First-principles data

Task: estimate the LC-ωPBE-D3(BJ)/SMD//B3LYP-D4 result for the cleavage of the Sc–N bond by aqueous HF₂⁻ in the Sc(OH)₂(H₂O)-NHSc(OH)₂(H₂O) cluster model of ScN (3 extra explicit H2O, [etchant] = 1 M, incoming ligand coordinates to the metal first) (remark: this method missed its lab check; includes the metal's uptake of water; the metal may hold too few waters; forms with a further bridge, which can be much lower, were left out).
Answer: Gibbs energy of the product complex relative to the separated reactants (25 °C) -188.7 kJ/mol

Q: What does ωB97M-V/SMD//B3LYP-D4 give for the SiH₂(OH)–SbH₂ cluster model of Sb-doped silicon with its Si–Sb bond cleaved by NH₂O⁻ in aqueous solution (plus 3 explicit H2O, etchant conc. 1 M, proceeding associatively) (remark: this method missed its lab check)?
A: The Gibbs energy of the product complex relative to the separated reactants (25 °C) is -84.2 kJ/mol.

Task: estimate the r2SCAN-D4/SMD//B3LYP-D4 result for the aqueous cleavage of the Si-O bond of Si-OH at a corner of the cage Si4O6, whose other corners bear H (a cluster model of SiO2) by H3PO4 (plus 3 explicit H2O, etchant conc. 1 M, proceeding associatively) (remark: this method missed its lab check).
Answer: Gibbs energy of the product complex relative to the separated reactants (25 °C) 33.2 kJ/mol

Q: What does ωB97M-V/SMD//B3LYP-D4 give for the Si-Si bond-breaking attack of NH₂O⁻(aq) on the SiH(OH)₂-SiH₃ cluster model of silicon (plus 3 explicit H2O, etchant conc. 1 M, proceeding associatively) (remark: this method missed its lab check)?
A: The Gibbs energy of the product complex relative to the separated reactants (25 °C) is -127.5 kJ/mol.